Computed values

Formula; Space group; Functional; Remark; Result
Nb2Se5; C2/m; HSE06; doubtful: it includes the strain energy of another functional's geometry; heat of formation -0.50 eV per atom
ZrPdGeSi; Pmn21; r2SCAN; -; incompressibility 91 GPa
Cd2PAt; I-42d; PBEsol; doubtful; ε(0) 13.7
WNi3; R-3m; r2SCAN; -; "mass density 12.69 g cm⁻³; average nearest-neighbor distance ⟨dNN⟩ 2.553 angstrom; average distance d_avg from W to the 12 nearest atoms 2.554 angstrom"
HfCu3Se4; P-43m; r2SCAN-L; -; heat of formation -0.60 eV per atom
ScPdP; P-62m; r2SCAN; -; calculated band gap Eg 0.00 eV
RbK4AgSb2; R-3m; r2SCAN; -; heat of formation -0.53 eV per atom
ZrAuIn; P-6m2; PBEsol; doubtful: the cell's symmetry or starting geometry may have kept it from a lower structure; heat of formation -0.46 eV per atom